Computed values

| formula | symmetry | system | method | remark | distance from gallium to the furthest atom in its first coordination sphere [Å] |
|---|---|---|---|---|---|
| tetragonal Ba2GaTaO6 | P4/mmm | under biaxial strain of +1.2% in the (100) plane | PBEsol | doubtful | 2.157 |
| orthorhombic ordered In0.75Al0.125Ga0.125S | Amm2 | - | r²SCAN | - | 2.300 |